DFT results

formula	symmetry	method	volume per atom [Å^3/atom]
InGa3As4	Pmm2	DFT-LDA	23